We ran r2SCAN on InSb (F-43m) with Si replacing 3.12% of the In atoms (4.5×10²⁰ cm⁻³) (periodically repeated neutral impurities, r2SCAN+rVV10 lattice of the pure host) (remark: the same calculation in HSE06 missed its lab check) and found that its relative change in optical effective mass due to spin-orbit coupling for the undoped host with rigid bands at the same electron density is -1 %.

We ran r2SCAN on F-43m BP with [Te_P] = 2.7×10²¹ cm⁻³ (6.25% of P sites) (neutral dopants in a periodic supercell, undoped r2SCAN lattice parameters) (remark: the same calculation in HSE06 missed its lab check) and found that its relative change in optical effective mass due to spin-orbit coupling for the undoped host with rigid bands at the same electron density is 0.0 %.

When InAlP2 (P-4m2) with a substitutional Be concentration of 6.8×10²⁰/cm³ (6.25% of Al lattice sites) (chemically ordered alloy, periodic neutral impurities, r2SCAN lattice of the undoped host) is calculated with r2SCAN (remark: the same calculation in HSE06 missed its lab check), the relative SOC shift of the hole optical mass in the pristine crystal under equivalent rigid-band hole doping is 3 %.